Calculations on an O atom (in C6H15O3Si; bonded to C and Si; one of 2 alike) of reacted Si(OEt)4 (split into C6H15O3Si (on O) and C2H5O (on Si)) on dried amorphous SiO2, with strained, exposed Si and 1.4 free OH per nm² (coverage 0.69 per nm²) with r2SCAN ΔSCF on r2SCAN+rVV10 geometries (remark: its lab check passed, but had no case like this; one small patch, and a learned potential made the glass; the surface is metastable, as it has a lower form; other products may be lower) yield a core-level O 1s binding energy (from the vacuum level of the adsorbate-free surface, calibrated to one measured line) of 537.66 eV, a core-level O 1s binding-energy shift (relative to the substrate's own line) of -0.51 eV, an initial-state part of the O 1s shift (relative to the substrate's own line) of -0.48 eV and a final-state (screening) part of the O 1s shift (relative to the substrate's own line) of -0.03 eV. With rev-vdW-DF2, we obtain for Mo(110) with adsorbed CH$_{3}$C(CH)CH a net Bader charge on the adsorbate of -1.28 e, a work function change on adsorption (one adsorbate per 1.12 nm²) of -0.46 eV and a highest harmonic wavenumber of the adsorbate of 3019 cm-1. With r2SCAN with HSE06 band edges, we obtain for the $\mathrm{B_{i}}$ defect in β-trisilicon tetranitride (μ$_{i}$ = μ$_{i}$(pure element) for every species) (remark: a lower state may be missing; the guest may have taken a host atom's site; not checked against measurements) a formation energy with Fermi level in mid gap of 5.33 eV and a most stable charge with Fermi level in mid gap of 1 e. With B2GP-PLYP-D3(BJ)//ωB97X-D3(BJ), we obtain for the gas-phase dissociative ionization e⁻ + BMe(OMe)2 → B(OMe)2⁺ + CH3 + 2 e⁻ (remark: not checked against measurements) a thermochemical threshold energy at 0 K of 10.33 eV. Calculations on the $\mathrm{Mg_{Hf}}$ defect in ordered Hf$_{0.5}$Zr$_{0.5}$O$_{2}$ [Pc, monoclinic] (polar orthorhombic phase, Hf and Zr in alternate (001) planes, charge -1, spin 1/2, about C1 symmetry, nucleus: Zr with 7 O at 2.01 to 2.28 Å, 2.28 Å from the atom with the most spin) with PBEsol on HSE06 geometries (remark: the isotropic part is numerically unsure by about 3 MHz; the isotropic part lacks core polarization) yield an isotropic ⁹¹Zr hyperfine coupling a of 6.90 MHz. With ωB97M-V/SMD//B3LYP-D4 with no outer waters, we obtain for [Ru(C$_{6}$H$_{15}$NO$_{3}$)(H$_{2}$O)$_{3}$]³⁺(aq) (octahedral, doublet, ligand bound by 2 alcohol OH and 1 amine N, protonated at alcohol O and coordinated alcohol O ×2; ligand, in any protonation state: triethanolamine) an intrinsic atomic orbital charge on Ru of 1.33 e, an intrinsic atomic orbital charge on the triethanolamine ligand of 1.07 e, a mean intrinsic atomic orbital charge per water ligand of 0.20 e, an intrinsic atomic orbital charge on the most positive H of 0.456 e and a spin population on Ru of 0.91. With r2SCAN-D4//ωB97X-D3(BJ), we obtain for the gas-phase dissociative ionization e⁻ + MoBr(CO)3 → MoBr(CO)2 + CO⁺ + 2 e⁻ (remark: not checked against measurements; a ground state's spin is unsure) a thermochemical threshold energy at 0 K of 16.00 eV. With rev-vdW-DF2, we obtain for SiH2SiH2 adsorbed on Ni/Si-terminated NiSi(010) (axes b < a < c) (remark: this method missed its lab check; some starts fell apart, so it may be short-lived) a formation energy (against SiH4(g) and H2(g)) of -1.48 eV. With r2SCAN+rVV10, we obtain for polar orthorhombic (Pca21) Hf0.5Zr0.5O2 with Ge on 6.25% of the cation sites ((111) film at +2% biaxial strain, one quasi-random Hf15Zr15Ge2O64 cell, uniform polarization reversal through the tetragonal structure) (remark: the tetragonal structure is distorted) a mean travel of the anions relative to the cations of 0.417 Å and an effective charge of an anion over its travel of -1.92 e. Calculations on an isolated pair of neutral Be and Sr atoms (lowest electronic state found, relative to the separate atoms) with scalar-relativistic ωB97M-V (remark: not checked against measurements) yield an interaction energy (0.1 Å apart) of 10497.4 eV, an interaction energy (0.125 Å apart) of 7257.7 eV, an interaction energy (0.15 Å apart) of 5245.0 eV, an interaction energy (0.2 Å apart) of 3029.2 eV, an interaction energy (0.25 Å apart) of 1948.6 eV and an interaction energy (0.3 Å apart) of 1348.9 eV. With HSE06 (partly with r2SCAN force constants) + T-matrix and Boltzmann transport, we obtain for the $\mathrm{Sc_{In}}$ defect in bixbyite diindium trioxide [Ia$\bar{3}$, cubic] (In position of site symmetry C2, charge state 0, defect density 1E20/cm³) (remark: the same calculation in r2SCAN missed its lab check) a reduction of the lattice thermal conductivity at 300 K of 2.8 % and an added thermal resistivity at 300 K of 2.3 m K/kW. Calculations on the reaction La* + NH3(g) → La(NH3)* at a top La atom (originally bonded to 8 Cl) on LaCl$_{3}$ (10$\bar{1}$0) surface (1.96 nm² surface cell) with r2SCAN+rVV10 (remark: not checked against measurements) yield a reaction energy of the ligand's uptake of -1.23 eV.